First-principles data

Calculations on CuIn₂Al₃O₈ (Cm) (+1.6% (001) biaxial strain) with r2SCAN yield a calculated E_g of 0.0 eV.
With mBJ, we obtain for ordered Mg₀.₂Zn₀.₈O (R3m) (-1.5% (0001) biaxial strain) a calculated E_g of 2.7 eV. When Mg0.2Zn0.8O (alloy, wurtzite, P63mc) is measured, the optical gap is 3.75 eV (film, 300 K, nominal composition, Mg fraction 0.1725 by EDX, Tauc plot of absorption).